formula & space group & system & theory & result \\
\hline
ordered CdSe0.5S0.5 & P3m1 & - & r²SCAN+rVV10 & bulk modulus K 58 GPa \\
TmIn(BO3)2 & R-3 & - & harmonic phonons in HSE06 (as a correction to r²SCAN's) & HSE06 mean phonon frequency ⟨ω⟩ 517 1/cm; E_ZPE from HSE06 phonons 96.2 meV/atom; HSE06 frequency of the lowest cell-doubling zone-boundary mode (imaginary modes shown as negative) 65 1/cm; highest phonon frequency calculated with HSE06 1400 1/cm \\
Bi2W3O12 & P21/c & gap: HSE06, wavelength: 589, thickness: 500 & DFT-r2SCAN & calculated Kane energy at the minimum direct band gap 0.39 eV \\
LaSb3O9 & Cmcm & - & DFT-HSE06 & calculated minimum direct energy gap 3.51 eV; calculated band gap with SOC 3.52 eV \\
Li7V5O12 & C2/m & - & r²SCAN+U & maximum local magnetic moment 1.46 μB; μ_0M_s 0.00 T; E(lowest non-FM order) − E(FM) -37 meV per magnetic atom \\
Rb2Pt(CN)4 & Imma & - & DFT-r2SCAN & rigidity modulus 6 GPa; modulus of elasticity in tension 16 GPa \\
K2AgIrBr6 & P-3m1 & - & DFT-HSE06 & calculated energy band gap 2.75 eV \\
Cu2CdSiTe2Se2 & Fmm2 & - & r²SCAN+rVV10 & max. AOFM for longitudinal acoustic waves 51.83 10⁻¹⁵ s³/kg; maximum Brillouin figure of merit n⁷p²/(ρv) 1413 10⁻⁹ m² s/kg; pressure dependence of the mean index of refraction d⟨n⟩/dP -11.54 10⁻³ per GPa; largest stress-optical coefficient 62.6 per TPa \\
ordered ZrSe1.5S1.5 & Pm & - & r²SCAN+rVV10 & heat of formation -1.31 eV atom⁻¹ \\
ordered Mg0.5Hg0.5Se0.5S0.5 & P3m1 & temperature: 300 & Boltzmann equation in r²SCAN & mean κ_lat at T = 300 K obtained by solving the phonon Boltzmann equation with r2SCAN force constants 2.06 W/(m K); lattice contribution to the thermal conductivity along the least conducting axis at 300 K, calculated by solving the BTE with the r²SCAN functional 1.00 W/(m K); κ_ph anisotropy ratio (max/min, 300 K, r2SCAN-BTE) 2.60; average frequency-normalised phonon linewidth at 300 K (Boltzmann transport, r2SCAN) 6.58 %; off-diagonal share of the lattice thermal conductivity at 300 K from r2SCAN Boltzmann transport 5.42 % \\
Sn2Sb2Se5 & P-3m1 & - & r²SCAN+rVV10 & calculated energy band gap 0.25 eV \\
CaIrIn4(011) surface & Pmma & - & DFT-r2SCAN & surface energy γ 0.86 J/m^2 \\
alpha-Sr3(PO4)2 & R-3m & gap: HSE06, wavelength: 589, thickness: 500 & r²SCAN with independent particles and HSE06's gap & difference in optical absorption threshold between polarizations 0.16 eV; absorption coefficient at 589 nm 0.00 per μm; photovoltaic efficiency limit for an absorber thickness of 500 nm 0.0 %; ε_∞ (IPA) 2.91; ν_d 73.9 \\
Hg2CdTe2S & Cmc21 & - & HSE06+D3 & calculated minimum direct energy gap 0.75 eV; calculated band gap with SOC 0.56 eV; crystal density 7.33 g/cc; signed distance to the hull of all other phases (positive above) 54 meV/atom \\
MgAl2GeN4 & Pmn21 & - & DFT-HSE06 & calculated energy band gap 4.84 eV \\
Sc3RhZn2 & P-3m1 & - & DFT-r2SCAN & crystal density 5.74 g/cc; signed distance to the hull of all other phases (positive above) 7 meV/atom; Fermi-level density of states 0.44 per eV per atom \\